Computed values

Formula, Space group, Functional, Remark, E_form [eV per atom]
ScNbO4, C2/c, r²SCAN, doubtful: it includes the strain energy of another functional's geometry, -3.38